DFT results

## (2×2)-O_hcp/Ru(0001) at θ_O = 0.25, Si atom (in SiH; bonded to H, and to 3 Ru of the surface) of reacted SiH4 (split into SiH2 (on Ru) and 2 × H (on Ru)), areal coverage of 0.99 per square nanometer
RPBE ΔSCF on r2SCAN+rVV10 geometries results
remark: not checked against measurements; other products may be lower
shift in Si 2p3/2 core ionisation energy (binding energy plus adsorbate-free surface work function) relative to silicon attached to 4 H in SiH<sub>4</sub> gas: -2.56 eV

## amorphous Al<sub>2</sub>O<sub>3</sub> with 7.2 F atoms/nm², Si atom (bonded to 2 H and 2 Cl) of intact adsorbed SiH2Cl2, areal coverage of 0.90 per square nanometer
r2SCAN ΔSCF on r2SCAN+rVV10 geometries results
remark: not checked against measurements; one small patch, and a learned potential made the glass; the surface is metastable, as it has a lower form
Si 2p3/2 binding energy shift with respect to Si bound to 2 H and 2 Cl atoms in gaseous SiH<sub>2</sub>Cl<sub>2</sub>: 0.07 eV
initial-state contribution to the Si 2p3/2 core-level shift relative to Si bonded to 2 H and 2 Cl in gas-phase SiH<sub>2</sub>Cl<sub>2</sub>: 0.90 eV
final-state contribution to the Si 2p3/2 core-level shift relative to Si bonded to 2 H and 2 Cl in gas-phase SiH<sub>2</sub>Cl<sub>2</sub>: -0.83 eV

## dehydrated amorphous SiO<sub>2</sub> with strained, exposed Si sites and 1.4 free OH/nm², Si atom (in C4H12NSi; bonded to 2 H and N, and to O of the surface) of reacted SiH2(NEt2)2 (split into C4H12NSi (on O) and C4H10N (on Si)), areal coverage of 0.69 per square nanometer
PBEsol ΔSCF on r2SCAN+rVV10 geometries results
remark: not checked against measurements; one small patch, and a learned potential made the glass; the surface is metastable, as it has a lower form; other products may be lower
core-level Si 2p3/2 binding-energy shift (relative to Si bonded to 2 H and 2 N in gaseous SiH2(NEt2)2): 1.05 eV

## clean Mo(110) surface, Si atom (in SiH; bonded to H, and to 3 Mo of the surface) of reacted SiH2Cl2 (split into SiH2 (on Mo) and 2 × Cl (on Mo)), areal coverage of 0.89 per square nanometer
PBEsol ΔSCF on r2SCAN+rVV10 geometries results
remark: not checked against measurements; other products may be lower
ΔBE(Si 2p3/2) vs. Si bonded to 2 H and 2 Cl in SiH<sub>2</sub>Cl<sub>2</sub>(g) after adding Φ of the adsorbate-free surface: -4.83 eV

## a-Si<sub>3</sub>N<sub>4</sub> with 4.3 NH<sub>2</sub> sites and 4.3 NH sites per nm² of surface, Si atom (bonded to 3 Cl and Si) of intact adsorbed Si2Cl6, areal coverage of 0.86 per square nanometer
PBEsol ΔSCF on r2SCAN+rVV10 geometries results
remark: not checked against measurements; one small patch, and a learned potential made the glass; the surface is metastable, as it has a lower form
ΔBE(Si 2p3/2) vs. Si bonded to 3 Cl and Si in Si<sub>2</sub>Cl<sub>6</sub>(g): -2.57 eV